formula, space group, system, method, remark, result
diamond cubic Si, Fd-3m, "B on Si's site next to Pt on Si's site, charge -1", r²SCAN, such values missed their lab check; one k-point can split like atoms by about 0.3 eV; the frozen core may make Si's shifts 10 to 20% too large, "initial-state Si 2p core-level binding-energy shift relative to the perfect crystal, averaged over 2 atoms 2.5 Å from the defect center -0.23 eV; initial-state ΔBE(Si 2p) vs. defect-free crystal (single atom at r = 2.6 Å from defect center) -0.55 eV; initial-state Si 2p core-level binding-energy shift relative to the perfect crystal, averaged over 2 atoms 3.0 Å from the defect center 0.18 eV; initial-state ΔBE(Si 2p) vs. defect-free crystal (single atom at r = 3.2 Å from defect center) -0.32 eV; initial-state Si 2p core-level binding-energy shift relative to the perfect crystal, averaged over 4 atoms 3.9 Å from the defect center -0.34 eV; initial-state Si 2p core-level binding-energy shift relative to the perfect crystal, averaged over 2 atoms 4.1 Å from the defect center -0.28 eV"
α-quartz silicon(IV) oxide, -, "Mg incorporated on the Si sublattice, charge state -2", r²SCAN, such values missed their lab check; the frozen core may make Si's shifts 10 to 20% too large, "initial-state Si 2p core-level binding-energy shift relative to the perfect crystal, averaged over 4 atoms 3.1 Å from the defect center -2.59 eV"
4H-carborundum, No. 186, "defect pair of a C vacancy and N incorporated on the C sublattice, 4H phase, +1 charge state, occupying two C sites, one coordinated by 4 Si at 1.89 Å and the other by 4 Si at 1.88–1.90 Å", r²SCAN, such values missed their lab check; the frozen core may make Si's shifts 10 to 20% too large, "initial-state ΔE_B(Si 2p) w.r.t. perfect crystal (one atom at r = 3.3 Å from defect center, higher-valued of 2 site types at this r) 0.91 eV"
beta-Si3N4, P63/m, "Ge on N's site, charge -1, on the N site with 3 Si at 1.73 to 1.74 Å", r²SCAN, such values missed their lab check; the frozen core may make Si's shifts 10 to 20% too large, "initial-state ΔBE(Si 2p) vs. defect-free crystal (single atom at r = 1.9 Å from defect center) -1.38 eV; silicon 2p initial-state core-level shift (CLS) in binding energy with respect to the pristine crystal, for the one atom with the lower value among 2 inequivalent types 2.0 Å from the center of the defect -1.38 eV; initial-state ΔE_B(Si 2p) w.r.t. perfect crystal (one atom at r = 2.0 Å from defect center, higher-valued of 2 site types at this r) -1.19 eV; initial-state ΔBE(Si 2p) vs. defect-free crystal (single atom at r = 3.0 Å from defect center) -0.33 eV; initial-state ΔBE(Si 2p) vs. defect-free crystal (single atom at r = 3.6 Å from defect center) -0.27 eV; initial-state ΔBE(Si 2p) vs. defect-free crystal (single atom at r = 4.3 Å from defect center) -0.64 eV"
sinoite (disilicon dinitride oxide), -, "O vacancy, charge state -2", r²SCAN, such values missed their lab check; the frozen core may make Si's shifts 10 to 20% too large, "initial-state Si 2p ΔBE referenced to the defect-free host (1 atom, distance to defect center 3.6 Å, algebraic maximum over 3 nonequivalent sites at that distance) -0.98 eV; initial-state ΔBE(Si 2p) vs. defect-free crystal (single atom at r = 4.3 Å from defect center) -1.61 eV"